compound & system & theory & remark & result \\
\hline
Cl-terminated Si0.5Ge0.5(100)-(2×1) with one Cl per dimer atom & etch step (*Ge)SiCl3 + HCl(g) → *GeH + SiCl4(g) (HCl breaking the last Si-Ge back bond; once the site has reacted with 2 HCl), at the Si that starts bonded to Cl at 2.03, Cl at 2.03, Cl at 2.04 and Ge at 2.43 Å, whose 2.43 Å bond breaks, 1.22 nm² cell & r2SCAN+rVV10 & includes the strain of a crowded layer; may include the relief of strain in an etched pit; one random arrangement of the alloy; other bonds change too & change in the cell's outward dipole (after the step, with any gaseous product gone, from the surface before the step) -0.02 e Å \\
strained H:Si(001)-2×1 (ε∥ = −3.0%) & neutral Sb atom on Si's site, 2.22 nm² cell & r2SCAN+rVV10 & a state is metallic, and so sensitive to the k-mesh & change in the cell's outward dipole (with Sb in the top atomic layer, from the slab with Sb in the ninth atomic layer) 0.72 e Å; change in the cell's outward dipole (with Sb in the second atomic layer, from the slab with Sb in the ninth atomic layer) 0.52 e Å; change in the cell's outward dipole (with Sb in the third atomic layer (between the dimer rows), from the slab with Sb in the ninth atomic layer) 0.46 e Å; change in the cell's outward dipole (with Sb in the third atomic layer (under a dimer row), from the slab with Sb in the ninth atomic layer) 0.46 e Å; change in the cell's outward dipole (with Sb in the fourth atomic layer (between the dimer rows), from the slab with Sb in the ninth atomic layer) 0.43 e Å; change in the cell's outward dipole (with Sb in the fourth atomic layer (under a dimer row), from the slab with Sb in the ninth atomic layer) 0.43 e Å \\
chlorine-passivated Ge(100)-2×1 surface with one chlorine atom on each dimer atom & etch step (*Ge)2(*GeCl)GeCl + Br2(g) → (*Ge)2GeBrCl + *GeBrCl (Br2 breaking the Ge-Ge dimer bond), 1.28 nm² cell & r2SCAN+rVV10 & - & change in the cell's outward dipole (with the products adsorbed, from the surface before the step) 0.06 e Å \\
α-quartz SiO2(0001) with 9.7 F per nm² & etch step (*O)2SiF2 + HF(g) + NH3(g) → (*O)SiF3 + *OH + NH3(g) (HF breaking the Si-O back bond, with NH3 as the proton's relay), 1.44 nm² cell & r2SCAN+rVV10 & - & change in the cell's outward dipole (after the step, with any gaseous product gone, from the surface before the step) -0.04 e Å \\
Cl-covered Si(001)-2×1 & reaction AsH3(g) + Cl* → AsH2* + HCl(g) (exchange with a surface group; the two bonds swap partners) at a surface Si atom, 2.36 nm² cell & r2SCAN+rVV10 & - & change in the cell's outward dipole (after the step, with any gaseous product gone, from the surface before the step) 0.13 e Å \\
fluorinated monoclinic ZrO2(-111), with 18.0 F per nm² & etch step *ZrF4 + HCl(g) → *ZrF4-Cl + H (on 1 O) (HCl splitting its H-Cl bond), at a site with one Zr that starts bonded to O at 1.97, O at 1.99, O at 2.24, F at 2.02, F at 2.07, F at 2.16 and F at 2.36 Å, 1.33 nm² cell & r2SCAN+rVV10 & the saddle may be that of another motion; the surface is metastable, as it has a lower form & change in the cell's outward dipole (at the transition state, from the surface before the step) -0.07 e Å \\
bare α-Al2O3(0001) & etch step CH2F2(g) → CH2F (on 1 O) + F (on 1 Al) (CH2F2 breaking its C-F bond), 1.37 nm² cell & r2SCAN+rVV10 & - & change in the cell's outward dipole (with the products adsorbed, from the surface before the step) -0.62 e Å \\
clean (110)-oriented InP surface & reaction H2O(g) → OH* + H* (dissociative adsorption; OH goes to the In atom and H to the P atom) at two top atoms that surface each other across a trough (bare In and bare P), 1.47 nm² cell & r2SCAN+rVV10 & - & change in the cell's outward dipole (at the transition state, from the surface before the step) 0.15 e Å; change in the cell's outward dipole (with the products adsorbed, from the surface before the step) 0.09 e Å \\
clean (110)-oriented InP surface & reaction Be (adatom) + In (top layer) → Be (top layer) + In (adatom) (incorporation of an adatom), 1.47 nm² cell & r2SCAN+rVV10 & - & change in the cell's outward dipole (with Be in the top layer, and the In atom that it displaced as an adatom nearby, from the slab with Be as an adatom) 0.12 e Å \\
β-Si3N4(0001) with respective NH2 and NH surface densities of 6.0 and 6.0 nm⁻² & reaction N-SiH2I* + NH2 → N-SiH2(NH2)* + I (ligand's substitution by a radical; following N-H* + SiH2I2 → N-SiH2I* + HI; the grafted Si is bonded to one NH of the surface), 1.50 nm² cell & r2SCAN+rVV10 & - & change in the cell's outward dipole (after the step, with any gaseous product gone, from the surface before the step) 0.42 e Å \\
clean Si(001)-2×1, strained by +1.5% in its plane & neutral C atom on Si's site, 2.44 nm² cell & r2SCAN+rVV10 & - & change in the cell's outward dipole (with C in the top atomic layer, from the slab with C in the ninth atomic layer) 0.08 e Å; change in the cell's outward dipole (with C in the second atomic layer, from the slab with C in the ninth atomic layer) -0.01 e Å; change in the cell's outward dipole (with C in the third atomic layer (between the dimer rows), from the slab with C in the ninth atomic layer) -0.01 e Å; change in the cell's outward dipole (with C in the third atomic layer (under a dimer row), from the slab with C in the ninth atomic layer) -0.01 e Å; change in the cell's outward dipole (with C in the fourth atomic layer (between the dimer rows), from the slab with C in the ninth atomic layer) -0.02 e Å; change in the cell's outward dipole (with C in the fourth atomic layer (under a dimer row), from the slab with C in the ninth atomic layer) 0.03 e Å \\
clean (11-20)-oriented AlN surface & reaction GaH(g) → GaH* (adsorption of a growth species), 1.07 nm² cell & r2SCAN+rVV10 & - & change in the cell's outward dipole (with the molecule adsorbed, from the slab before adsorption) 0.04 e Å \\